First-principles data

formula & space group & case & method & remark & result \\
\hline
cobalt monosilicide & P2$_{1}$3 & randomly distributed C_Si substitutional defects, 6.2 per 100 lattice sites, or 12% of the Si sites & DFT (PBEsol) & - & typical d$_{NN}$(C–C) 3.10 Å; typical interatomic distance from carbon to the closest silicon atom 2.58 Å; typical interatomic distance from carbon to the closest cobalt atom 1.94 Å; typical d$_{NN}$(Si–Si) 2.65 Å; typical interatomic distance from silicon to the closest cobalt atom 2.25 Å; typical d$_{NN}$(Co–Co) 2.54 Å \\
bare m-HfO$_{2}$(-111) surface & - & ordered monolayer of the phosphonic acid C11H25O3P (R-PO(OH)2 → RPO3H* + H*, R = undecyl, H* on a surface anion), 2.29 molecules per nm², 1 per cell & rev-vdW-DF2 & this kind of calculation missed its lab check; such changes were mostly too negative; protons moved, so the layer isn't quite the equation's product & ΔWF upon coating (vacuum-level offset, band bending not included) -1.36 eV \\
gas-phase reaction SiH3Cl + H2O → SiH2Cl(OH) + H2 & - & - & PBE0-D3(BJ) & - & modulus of the imaginary harmonic frequency of the transition structure 1235 cm^-1; length of the O-H bond being cleaved at the first-order saddle point 1.112 Å; length of the Si-H bond being cleaved at the first-order saddle point 1.721 Å; r$_{TS}$(H-H, forming) 1.174 Å; internuclear distance of the partially formed Si-O bond in the activated complex 1.820 Å \\
oxygen vacancy (V_O) in amorphous indium gallium oxide with In:Ga = 1:5 & - & 180-atom sample no. 4 & HSE06 (relaxed in HSE06) & a learned potential made the glass; not checked against measurements; corrected for the glass's own relaxation & minimax barrier for long-range diffusion starting at the lowest-energy site, charge state +2 1.24 eV \\
In-Ga-Zn oxide (amorphous, 1:3:2 metal atomic ratio) & - & Ga atom (bonded to 4 O; 3.50 Å from the defect) at an O vacancy (charge +2; the missing O was bonded to 1 In and 2 Ga; nearest metals Ga at 2.2 Å, In at 2.6 Å, Ga at 3.0 Å, Zn at 3.4 Å and In at 3.5 Å) & DFT (r2SCAN) & such values missed their lab check; a learned potential made the glass; includes a lasting rearrangement of the glass & NQCC C_Q for Ga-71 14.9 MHz; EFG asymmetry parameter η 0.58 \\
an isolated pair of neutral Mo and Au atoms & - & lowest electronic state found, positive if the Au end is positive & scalar-relativistic r2SCAN & - & dipole moment at a separation of 2.4 Å -2.36 D \\
rutile TiO$_{2}$ with 2 Ti replaced by Al and 1 oxygen vacancy in a supercell of 8 formula units & - & lowest arrangement found, (100) film at +2% biaxial strain, space group P1, the ideal rutile cell's axes & DFT-LDA & not checked against measurements; undoped rutile TiO2 comes out much too soft; includes local shifts around the defects & average a-axis polar displacement of titanium atoms 0.036 Å; site-averaged Ti polar displacement δ$_{b}$ 0.041 Å; average polar displacement of Ti along c 0.054 Å; polarization P from ionic displacements and formal charges 13.5 μC/cm2 \\
fully passivated Si(100)-2×1 with one OH on each dimer atom along one side of the row and one H on each along the other & - & band of the N-C stretch of CH2 bonded to C and N (mixed with the N-C stretch of CH3 bonded to N; skeletal bend at Hf bonded to three N and O; one mode per cell) at the reacting site after the step O-H* + Hf(NEtMe)4 → O-Hf(NEtMe)3* + HNEtMe, 1.2 nm² cell & rev-vdW-DF2 & not checked against measurements; the product may have lower forms & IR intensity per cell with the field normal to the surface 12 km/mol \\
the aqueous conversion of [Cu(NO2)(H2O)5]⁺ (octahedral, doublet, ligand bound by 1 N) to [Cu(NO2)(H2O)3]⁺ (square planar, doublet, ligand bound by 1 N) & - & balanced by liquid water; ligand, in any protonation state: nitrite & PBE0-D3(BJ)/SMD//B3LYP-D4 with no outer waters & not checked against measurements & standard-state Gibbs free energy change (25 °C) 9.8 kJ/mol \\
CNH$_{2}$* → NH$_{2}$* + C* on Mo(321) & - & - & harmonic transition-state theory on RPBE//rev-vdW-DF2 & - & log10 k$_{fwd}$ (s⁻¹) at 200 °C 5.6; log10 k$_{fwd}$ (s⁻¹) at 300 °C 7.0; log10 k$_{fwd}$ (s⁻¹) at 400 °C 8.0; log10 of the reverse rate constant in s⁻¹ at 300 °C, per site at unit coverages -3.9 \\
ferroelectric LiTaO3 & R3c & Mo on Li's site & DD-RSH-CAM & less sure for a partly filled d or f shell & E(4+/3+) - E$_{VBM}$ 3.27 eV; E$_{CBM}$ - E(4+/3+) 3.35 eV; E(3+/2+) - E$_{VBM}$ 3.68 eV; E$_{CBM}$ - E(3+/2+) 2.94 eV; E(2+/+) - E$_{VBM}$ 5.29 eV; E$_{CBM}$ - E(2+/+) 1.33 eV \\
the Σ35 (513)[11-2] symmetric tilt grain boundary in bcc W & - & - & RPBE & not checked against measurements & work of separation 4.30 J/m² \\
the reaction CH2* + O* → CH* + OH* on Rh(111) & - & - & rev-vdW-DF2 & not checked against measurements & energy change of the surface reaction, each species adsorbed on its own -0.30 eV \\
WSSe on WSe$_{2}$ (bilayer, AbA CbC, S-W-Se bottom to top) & - & sites lettered from the bottom, anions in capitals, strained to a common lattice & optB86b-vdW & not checked against measurements; sensitive to the choice of valence shells & energy relative to AbA BaB stacking 18.68 meV per unit cell; interlayer spacing d (between the facing atomic planes) 3.192 Å \\
wet-etch step in which aqueous H$_{3}$PO$_{4}$ breaks the Si-O bond of SiH(OSiH$_{3}$)$_{2}$-OSiH$_{3}$ (a cluster representing HSQ) & - & 3 further explicit waters, etchant at 1 mol/L, associative path & LC-ωPBE-D3(BJ)/SMD//B3LYP-D4 & this method missed its lab check & ΔG(separated reactants → reactant complex) at 25 °C 32.5 kJ/mol; ΔG‡(TS1) vs. separated reactants (Si–O formation, 25 °C) 77.6 kJ/mol; ΔG(INT) vs. separated reactants (adduct, 25 °C) 71.4 kJ/mol; free energy of the product complex with respect to the isolated reactants at 25 °C 22.8 kJ/mol \\
reaction Ru(dmbd)(CO)3* + O* → Ru(CH3C(CH)C(CH2)CH3)(CO)3* + OH* on Ru(0001) precovered with 5.0 O per nm² & - & 1.59 nm² cell, dmbd: 2,3-dimethylbutadiene & optB88-vdW//rev-vdW-DF2 & the same calculation in rev-vdW-DF2 missed its lab check on clean surfaces' barriers & activation energy relative to the separately adsorbed reactants 1.40 eV \\
interstitial P in amorphous TaN & - & relaxed from the largest voids, mean over sites & RPBE on r2SCAN geometries & the same calculation in r2SCAN missed its lab check; a learned potential made the glass; the glass settled further at some sites; single hops understate the barrier to diffusion & minimum single-hop barrier 1.54 eV; solution energy at the easiest hop's saddle against bulk P 1.90 eV \\
Ba-substituted polar orthorhombic HfO$_{2}$ with Ba on 3.12% of cation sites and 1.56% of the O sites vacant to compensate it & - & (001) film at +2% biaxial strain, one quasi-random Hf31BaO63 cell & HSE06 on r2SCAN+rVV10 geometries & not checked against measurements & theoretical bandgap (counting any defect levels) 5.4 eV \\
N substituting for O at the 180° domain wall on (100) in ferroelectric orthorhombic (Pca2_1) Hf$_{0.5}$Zr$_{0.5}$O$_{2}$ & - & with the tetragonal pattern kept and the polar layers in register, cations ordered in planes that alternate along c, charge -1, defect at (0.25, 0.75, 0.25) of the non-polar parent's cell, 3-fold O site, one defect per 51 Å² of wall, wall moving with oxygen staying in its cation tetrahedron & r2SCAN+rVV10 & not checked against measurements; the fixed cell favours places midway through a step; depends on the cell's width; uncorrected for its images' field, which can attract the wall & domain-wall step barrier through the defect, easier direction 0.220 eV; energy barrier for the domain wall to step through the defect in the harder direction 0.339 eV; maximum cumulative energy rise as the domain wall passes the defect, easier direction 0.364 eV; overall migration barrier of the domain wall past the defect in the harder direction 0.404 eV \\
a-SiCN:H with 39 at.% H (modeled as Si$_{36}$N$_{22}$C$_{28}$H$_{54}$) & - & reaction Si-N + HF → Si-F + H-N of one molecule with one Si-N bond, at one 1.72 Å bond picked as typical, with the attacked Si bonded to 3 N and 1 C, and the leaving N to 1 H and 2 Si at angles of 118° and 128° to the bond, in the product & r2SCAN+rVV10 & the glass is a bond-switching model & d(Si–N) between the attacked and leaving atoms 3.96 Å; Si···F separation of the attacked centre and the guest molecule's F 1.61 Å; distance d(F–H) between the molecule's F and the H being transferred 3.45 Å; internuclear distance r from the migrating H to the leaving-group N 1.02 Å \\
dicobalt hexacarbonyl tert-butylacetylene adsorbed on bare AlN(10-10) & - & coverage 0.59 per nm², reacted: 2 of its C on 1 N, 4 of its O on 1 Al, 1 of its Co on 1 Al, rearranged, and in the adsorbate 1 C-C and 1 Co-C bonds formed & HSE06-D3//r2SCAN+rVV10 & not checked against measurements; other products may be lower & reactive adsorption energy relative to the gas-phase molecule (negative = exothermic) -6.82 eV \\
amorphous InGaZnO4 of low density (4.75 g/cm³) & - & In atom (neighbours O at 2.06, 2.09, 2.18, 2.20 and 2.23 Å; nearest metal Zn at 2.95 Å; 6.76 Å from the defect) at an O vacancy holding one H (charge 0; as H on metal; the missing O was bonded to 1 In, 1 Ga and 1 Zn; nearest metals In at 1.7 Å, Zn at 2.2 Å, Zn at 3.2 Å, In at 3.4 Å and Ga at 3.4 Å) & LAK on r2SCAN geometries & a learned potential made the glass; this form is never the stable one in HSE06 & spin-up minus spin-down s-electron count in the atomic PAW sphere 0.001 electrons; spin-up minus spin-down p occupancy of the atom's PAW sphere 0.000 electrons; d-orbital spin population in the atom's PAW sphere 0.000 electrons \\
H-covered Ge(110) & - & reaction SiHSiH3(g) + H* → SiH2(SiH3)* (insertion in a surface bond) at a surface Ge atom, 1.36 nm² cell & r2SCAN+rVV10 & - & d(Si-Ge) of the new bond, product 2.39 Å; d(Si-H) of the new bond, product 1.49 Å \\
non-crystalline Al$_{2}$O$_{3}$ carrying 7.2 OH per nm² of surface & - & N atom (bonded to 2 C and Si, and to Al of the surface) of intact adsorbed SiMe3(NMe2), coverage 0.90 per nm² & HSE06 ΔSCF on r2SCAN+rVV10 geometries & its lab check passed, but had no case like this; one small patch, and a learned potential made the glass; the surface is metastable, as it has a lower form & binding energy E$_{b}$ of the nitrogen 1s level with respect to the vacuum level of the surface without adsorbates (calibrated to one measured line) 405.00 eV \\
β-Si$_{3}$N$_{4}$(0001) (6.0 NH$_{2}$/nm², 6.0 NH/nm²) after Cl substitution of 6.0 NH$_{2}$/nm² & - & 1.50 nm² cell & r2SCAN+rVV10 & - & mean atoms-in-molecules (AIM) charge by Bader partitioning for added Cl with Si coordination number 1 -0.79 e; mean bonded Cl-Si interatomic distance, added Cl attached to 1 Si 2.068 Å \\
polar orthorhombic (Pca21) HfO$_{2}$ with Lu on 3.12% of the cation sites and Nb on 3.12% of the cation sites & - & stress-free, one quasi-random Hf30LuNbO64 cell, uniform polarization reversal through the tetragonal structure & r2SCAN+rVV10 & - & volume per cation site (TS) 33.24 Å^3; theoretical bandgap (at the transition state) 3.7 eV \\
the gas-phase reaction Al2(CH3CH2CH2CH2)2(CH3)4 → 2 Al(CH3CH2CH2CH2)(CH3)2 & - & - & r2SCAN-D4//PBE0-D3(BJ) & not checked against measurements & heat of dissociation at 298 K 91.0 kJ/mol \\
TiN(100) (clean surface) & - & surface N atom (bonded to H and 5 Ti; level with the adsorbate-free surface's top heavy atom) beside reacted HCOOH (split into CHO2 (on Ti) and H (on N)), coverage 0.86 per nm² & r2SCAN on r2SCAN+rVV10 geometries & other products may be lower & N Bader charge (ground state) -1.71 e; Bader charge of N with the core hole (hole charge included) -1.48 e \\
the gas-phase dissociation CClBr2I⁺ (rearranged) → CClBr2 + I⁺ & - & - & ωB97M-V//ωB97X-D3(BJ) & not checked against measurements; the ion is at best metastable & reaction energy for dissociation at 0 K 2.37 eV \\
Ta(cyclo[CCHCHCHCH]) adsorbed on Si-terminated TaSi2(10-12) & - & - & RPBE//rev-vdW-DF2 & the same calculation in rev-vdW-DF2 missed its lab check & energy of formation from Ta(s), CH$_{4}$(g) and H$_{2}$(g) 5.34 eV \\
additional O atom in a-Ta$_{4}$N$_{5}$ & - & mean over cells, at the highest saddle of the easiest endless path & DFT (r2SCAN) & a learned potential made the glass & distance from O to the nearest host atom 1.97 Å; coordination number of O 3.7 \\
non-crystalline SiO$_{2}$ with 4.1 surface OH groups per square nanometer & - & H2 adsorbed on a full inhibitor layer of trimethoxy(phenyl)silane (bound by SiPh(OMe)3 + H* → SiC8H11O2* + CH4O; 2.1 per nm²), 1.45 nm² cell, gas at 10 Pa & transition-state theory on r2SCAN+rVV10 & this method missed its lab check on layers' densities and losses; one patch of a glass that a learned potential made; the slab has a lower form & common logarithm of the fraction of sites occupied by the intact molecule at equilibrium at 250 °C, disregarding reactions -7.3 \\